First-principles data

Compound, Space group, Functional, Remark, ΔH_mix relative to CaO (Fm-3m) and CaTe (Fm-3m) [meV/atom]
Ca4Te3O, Pm-3m, DFT-PBEsol, doubtful: the cell and its end members may not have kept one structure, 412.5